* zinc-blende BeSe (F-43m), -3% biaxial strain in the (111) plane, other dimensions held: PET-OMat-S+D3(BJ) (machine-learned potential) energy relative to the unstrained cell 20.93 meV/atom, mean in-plane stress, positive in tension -7.146 GPa
* kesterite Cu2ZnSnSe4 (I-4), +1.5% shear strain between [100] and [001]: SOGGA energy relative to the unstrained cell 0.540 meV/atom, shear stress 0.518 GPa
* Ba₂SnGeO₆ (P4/mmm), biaxial ε∥ = +1.2%, (001) plane: MACE-MPA-0 (machine-learned potential) energy relative to the unstrained cell 3.038 meV/atom, mean in-plane stress, positive in tension 2.893 GPa
* NiCu₆ (C2/m), +0.75% [010] uniaxial strain: GFN1-xTB (tight binding) energy relative to the unstrained cell 0.152 meV/atom, uniaxial stress, positive in tension 0.315 GPa
* Sc₆FeAg₂ (Amm2), biaxial ε∥ = +1.6%, (010) plane: MACE-MPA-0 (machine-learned potential) (remark: doubtful) energy relative to the unstrained cell 1.500 meV/atom, mean in-plane stress, positive in tension 0.683 GPa
* Sc6IrCo5 (Cmmm), +1.5% uniaxial strain along [001]: SevenNet-0 (machine-learned potential) energy relative to the unstrained cell 0.902 meV/atom, uniaxial stress, positive in tension 1.264 GPa
* SnNb2O6 (C2/c), +4.5% biaxial strain in the (001) plane: PET-MAD-S 1.6 (machine-learned potential) energy relative to the unstrained cell 31.49 meV/atom, mean in-plane stress, positive in tension 8.233 GPa
* ZrNi₂Si₂ (I4/mmm), +2% (100) biaxial strain, out-of-plane dimension fixed: MACE-MPA-0 (machine-learned potential) energy relative to the unstrained cell 11.86 meV/atom, mean in-plane stress, positive in tension 6.536 GPa